Compound  Space group  Case  Method  Remark  Defect formation energy [eV]
WPd₂  No. 139  neutral Pd-on-W antisite defect, Pd-rich limit, 27-atom supercell  r2SCAN-L  doubtful: it includes the strain energy of another functional's geometry  -0.1
In4Al3P6As  P1  neutral As-on-P antisite (site 3 of 6), 28-atom cell, from the pure elements  TM  doubtful: it includes the strain energy of another functional's geometry  0.1